First-principles data

Ar-doped Σ9 (221)[1$\bar{1}$0] symmetric tilt grain boundary in bcc Mo, solute on the Mo site 1.8 Å away from the interface plane, boundary area of 0.89 nm² per solute atom / r²SCAN (remark: this method missed its lab check) / segregation energy from a substitutional site in bulk Mo (negative if bound) -2.10 eV
gaseous BF3(SMe2), name: (dimethyl sulfide)trifluoroboron / binary-encounter-Bethe (BEB) theory on G0W0 levels//ωB97X-D3(BJ) (remark: not checked against measurements) / electron energy at the peak of the ionization cross section 90 eV
C (Fd-3m), B on C's site next to a vacancy of C, net spin 1 μB at charge 0 and 2 μB at charge -1 / r²SCAN (remark: such values missed their lab check) / emission width at 0 K (electron capture at charge 0) 0.23 eV / emission width at 0 K (hole capture at charge -1) 0.22 eV
amorphous Ga-Zn-O with Ga:Zn = 1:1, H on metal at interstitial H (charge -1) / HSE06 on r2SCAN geometries (remark: such values missed their lab check, which had only other elements; a learned potential made the glass; some sites aren't minima in HSE06; some sites include a lasting rearrangement of the glass; most sites probably have a lower form) / size of the quadrupole coupling C_Q of ²H (mean over 34 sites) 0.065 MHz / size of the quadrupole coupling C_Q of ²H (lowest of 34 sites) 0.036 MHz / size of the quadrupole coupling C_Q of ²H (highest of 34 sites) 0.095 MHz / scatter (1σ) of the size of the quadrupole coupling C_Q of ²H (over 34 sites) 0.017 MHz / size of the quadrupole coupling C_Q of ²H (mean over the 3 sites where it's bonded to 1 Ga) 0.075 MHz / size of the quadrupole coupling C_Q of ²H (mean over the 9 sites where it's bonded to 1 Ga and 1 Zn) 0.070 MHz